First-principles data

non-crystalline In–Ga–Zn oxide with [In]:[Ga]:[Zn] = 3:2:1, O atom (bonded to 2 Ga and 1 Zn; to 1 In, 2 Ga and 1 Zn without the defect; 2.62 Å from the defect) at an O vacancy holding two H (charge 0; as two H on metals; the missing O was bonded to 2 In, 1 Ga and 1 Zn; nearest metals Zn at 1.7 Å, Ga at 2.0 Å, In at 2.8 Å, In at 2.8 Å and In at 3.2 Å)
functional: LAK on r2SCAN geometries
remark: such values missed their lab check; a learned potential made the glass; includes a lasting rearrangement of the glass
¹⁷O C_Q: 4.45 MHz

beta-Ga2O3 (C2/m), Al on Ga's site next to Be on Ga's site, charge 0, spin 1/2, on the Ga site with 4 O at a mean 1.84 Å and the Ga site with 6 O at a mean 2.00 Å, about C1 symmetry, nucleus: Al with 6 O at 1.88 to 2.00 Å, part of the defect, 4.68 Å from the atom with the most spin
functional: r2SCAN on HSE06 geometries
remark: the isotropic part lacks core polarization
²⁷Al isotropic hyperfine coupling constant: -0.08 MHz
b(²⁷Al) = (A∥ − A_iso)/2: 0.18 MHz

non-crystalline In–Ga–Zn oxide with [In]:[Ga]:[Zn] = 3:1:1, O atom (bonded to 3 In and 1 Ga at 2.02 to 2.58 Å), undefected host, quenched structure no. 8
functional: r2SCAN with semicore states
remark: such values missed their lab check; a learned potential made the glass
¹⁷O C_Q: 4.02 MHz

amorphous Ga-Zn oxide (Ga:Zn = 2:1), O atom (bonded to 3 Ga; 2.98 Å from the defect) at an O vacancy (charge +2; the missing O was bonded to 3 Ga; nearest metals Ga at 2.0 Å, Ga at 2.5 Å, Ga at 3.1 Å, Ga at 3.5 Å and Ga at 3.5 Å)
functional: LAK on r2SCAN geometries
remark: such values missed their lab check; a learned potential made the glass
¹⁷O C_Q: 6.67 MHz

surface reaction C2H4(ads) + O(ads) → CH2CH(ads) + OH(ads) on Ir(100)
functional: rev-vdW-DF2
d(C–H) at the transition state for the bond being cleaved: 1.38 Å
hydrogen-oxygen distance in the activated complex (bond being formed): 1.23 Å
absolute value of the transition-state imaginary frequency, frozen slab: 1438 1/cm
total net Bader charge of the adsorbed species in the TS geometry: -0.76 e
zero-point energy correction to the forward activation energy: -0.13 eV

amorphous Ga-Zn mixed oxide with a molar Ga-to-Zn ratio of 1:1, Zn atom (bonded to 4 O; 3.80 Å from the defect) at an O vacancy (charge 0; the missing O was bonded to 2 Ga and 1 Zn; nearest metals Ga at 1.7 Å, Zn at 1.9 Å, Ga at 2.9 Å, Ga at 3.0 Å and Ga at 3.6 Å)
functional: r2SCAN
remark: not checked against measurements; a learned potential made the glass; includes a lasting rearrangement of the glass; with the core hole its sign may differ
initial-state contribution to the Zn 1s binding energy shift from the average over Zn atoms in the defect-free film: -0.46 eV
ΔEB(Zn 1s, initial state) with respect to the same site in the defect-free cell: -0.10 eV

luzonite-type Ga0.75Al0.25As, Pd_Al center, ordered alloy, elemental reference states for all atomic chemical potentials
functional: rev-vdW-DF2 with HSE06 band edges
remark: not checked against measurements
ΔHf (EF = E_VBM + Eg/2): 2.23 eV
most stable charge state with the Fermi level at midgap: 0.00 e

amorphous In-Ga mixed oxide with a molar In-to-Ga ratio of 1:1, O atom (bonded to 3 In and 1 Ga; to 2 In and 1 Ga without the defect; 2.92 Å from the defect) at an O vacancy with one H 3.7 Å away (charge -1; as H on metal; the missing O was bonded to 1 In and 2 Ga; the metals nearest to the vacant site are In at 1.5 Å, In at 2.0 Å, In at 2.4 Å, In at 3.3 Å and Ga at 3.3 Å)
functional: HSE06 on r2SCAN geometries
remark: such values missed their lab check; a learned potential made the glass; it may ionize in a larger cell; metals trap two of the electrons, and in HSE06 such forms are almost never as stable as charge +1
¹⁷O C_Q: 1.39 MHz

TaB2 (#191), Cl at a vacancy trap on the Ta sublattice
functional: RPBE on rescaled r2SCAN geometries
remark: not checked against measurements; the real crystal is probably full of vacancies, unlike this ideal one; the small cell strains the interstitial, raising its energy
log₁₀(N_vac/N_host) for a trapped Cl fraction of 0.5 at T = 100 °C: -59.9
log₁₀(N_vac/N_host) for a trapped Cl fraction of 0.5 at T = 400 °C: -33.8
log₁₀(N_vac/N_host) for a trapped Cl fraction of 0.5 at T = 800 °C: -21.7

MgO, Ag_Mg center, net magnetization 1 μB (q = +2), 2 μB (q = +1)
functional: HSE06
remark: such values missed their lab check
luminescence band width at 0 K for capture of an electron by the defect with charge +2: 0.75 eV

gaseous Sb(NH2)3, name: triamidoantimony
functional: binary-encounter-Bethe (BEB) theory on G0W0 levels//ωB97X-D3(BJ)
remark: not checked against measurements
electron-impact total ionization cross section (TICS) at 10 eV: 0.299 Å²
electron-impact total ionization cross section (TICS) at 12 eV: 1.19 Å²
electron-impact total ionization cross section (TICS) at 15 eV: 2.87 Å²
electron-impact total ionization cross section (TICS) at 20 eV: 5.76 Å²
electron-impact total ionization cross section (TICS) at 30 eV: 9.73 Å²
electron-impact total ionization cross section (TICS) at 50 eV: 12.8 Å²

4-atom Nb cluster on the clean buckled-dimer Ge(100)-p(2×2) surface, not reacted with the substrate
functional: PBEsol
remark: the same calculation in r2SCAN+rVV10 missed its lab check; an atom lies within the surface; may include a change of the surface itself; the flat form isn't level
flat-lying to heaped or upright conversion energy: 0.84 eV

clean InAs(110), etch step SF4(g) → 2 F (each on 1 In) + SF2 (on 1 As) (SF4 breaking its S-F bond), cell area 1.57 nm²
functional: r2SCAN+rVV10
remark: the saddle may be that of another motion
fluorine-sulfur distance in the transition-state geometry, for the bond that breaks: 2.15 Å
lower-bound estimate of the imaginary harmonic frequency at the transition state: 75 1/cm

first TS on the Al–N cleavage pathway for F⁻ attack on the AlN model cluster AlCl2(H2O)-NHAl(OH)2(H2O) in aqueous solution, 3 further explicit waters, etchant at 1 mol/L, a path on which the metal first binds the new group; at this point: Al-F forms and 2 H transfers
functional: B3LYP-D4/C-PCM
Al–N distance to the leaving group: 1.902 Å
magnitude of the imaginary frequency ν‡: 161 1/cm
length of the forming Al–F bond: 2.547 Å
∠(incoming group···central atom–leaving group): 77 °

MoOCl3(ads) → MoOCl2(ads) + Cl(ads) on Mo(110) at a CO precoverage of 10.7 nm⁻², A = 1.12 nm²
functional: harmonic transition-state theory on RPBE//rev-vdW-DF2
remark: the saddle has no imaginary mode on a rigid slab; may be too fast, as any rise to the separated fragments isn't counted
log10(reaction probability per collision from the gas) at 300 °C, site blocking by the layer ignored: -32.1

TiSi2 (#70), I_i center, minimum-energy configuration, I_Si plus kicked-out Si, I coordination 5 Ti + 10 Si, off-lattice host Si
functional: r2SCAN
lowest of the three local vibrational mode energies of I (host atoms fixed): 19 meV
energy quantum of the second-highest of the three localised iodine vibrations with the host held fixed: 21 meV
ħω_max of the three I modes (fixed host): 23 meV

AlN, Mg_Al–Zr_Al pair, charge +1, spin 1/2, about Cs symmetry, nucleus: N with 4 Al at 1.89 Å, 2.9 Å from the atom with the most spin
functional: HSE06
PAW-sphere p spin population of the atom: 0.043 electrons

gaseous SiMe3(nPr), name: trimethyl(propyl)silane
functional: G0W0@ωB97X-D3(BJ)//ωB97X-D3(BJ)
negative of the energy of occupied level 1 relative to vacuum, counted from the highest, degenerate levels grouped: 10.2 eV
negative of the energy of occupied level 2 relative to vacuum, counted from the highest, degenerate levels grouped: 10.8 eV
negative of the energy of occupied level 3 relative to vacuum, counted from the highest, degenerate levels grouped: 12.0 eV
negative of the energy of occupied level 4 relative to vacuum, counted from the highest, degenerate levels grouped: 12.2 eV
negative of the energy of occupied level 5 relative to vacuum, counted from the highest, degenerate levels grouped: 13.2 eV
negative of the energy of occupied level 6 relative to vacuum, counted from the highest, degenerate levels grouped: 13.4 eV

Ti impurity at the bcc W Σ5 (210)[001] symmetric tilt GB, solute coverage 1.11 atoms/nm²
functional: r2SCAN
remark: this method missed its lab check
E_seg at the most stable site (reference: most stable site in bulk W, negative = bound): -0.09 eV

gas-phase ion-pair formation e⁻ + AlH2(NMe2) → AlH2⁻ + NMe2⁺ (rearranged) + e⁻
functional: CCSD(T)//ωB97X-D3(BJ)
remark: not checked against measurements
reaction threshold energy from thermochemistry at 0 K: 8.75 eV

one Re atom on free-standing monolayer 1H-WS2 with a vacancy of one W and all its six S neighbours, where it lands
functional: r2SCAN+rVV10
QB(Re): -0.15 e
Hirshfeld atomic spin moment, Re: 1.84 μ_B
total magnetisation: 1 μ_B
d_min(Re–W): 2.92 Å

near-interfacial V_O defect with one F atom added, a-Al2O3 on a-SiO2, within non-crystalline Al2O3, 0.5 Å from interface no. 2
functional: r2SCAN
remark: one site in one model; not checked against measurements
energy released on binding a free F atom, with the defect in charge state 0 both before and after: 5.25 eV
F binding energy with EF at the conduction band edge of a-Al2O3 (free-atom reference, positive = bound): 6.36 eV

amorphous Ga-Zn mixed oxide with a molar Ga-to-Zn ratio of 1:5, Zn atom (bonded to 3 O and 1 H; to 4 O without the defect; 1.62 Å from the defect) at interstitial H (charge -1; as H on metal; nearest metals Zn at 1.6 Å, Zn at 1.6 Å, Zn at 2.8 Å, Zn at 2.9 Å and Zn at 3.2 Å)
functional: HSE06 on r2SCAN geometries
remark: such values missed their lab check; a learned potential made the glass; usually not the lowest form at this charge; includes a lasting rearrangement of the glass
zinc-67 quadrupolar coupling C_Q: 12.4 MHz

α-cristobalite SiO2(101) with 4.9 single silanols per nm², band of the Si-O stretch of O bonded to Ru and Si (mixed with the Si-O stretch of OH bonded to Si; one mode per cell) at the reacting site after the step O-Ru(C5H5)* + HCOOH → O-Ru(O2CH)* + CpH (earlier: RuCp2 binds at O-H and loses Cp as CpH), 1.6 nm² cell
functional: rev-vdW-DF2
remark: the product may have lower forms
bond length averaged over the stretching bonds: 1.632 Å